DFT results

Pb2GeSi3C6 (P31m) | LAK (remark: doubtful: it includes the strain energy of another functional's geometry) | mixing energy relative to GeSiC<sub>2</sub> and PbSiC<sub>2</sub> in the P3m1 structure -1.521 meV/atom